Calculated properties

r²SCAN+rVV10 run on clean (110)-oriented RuAl surface, surface Ru atom (bonded to 2 H, 6 Al and 4 Ru, and to B of the adsorbate; 0.2 Å above the adsorbate-free surface's top heavy atom) beside reacted B2H6 (split into B2H4 (on Ru) and 2 × H (on Ru)), coverage 1.00 per nm² (remark: other products may be lower) finished: bond length between surface Ru and adsorbate B = 2.02 Å